Computed values

cubic MnCo (No. 221), biaxial ε_∥ = +3.6%, (110) plane; GGA-PBEsol; calculated bandgap energy 0.00 eV